Computed values

Compound	Space group	Functional	ΔHf [eV per atom]
BaSrAuSb	F-43m	DFT-r2SCAN	-1.1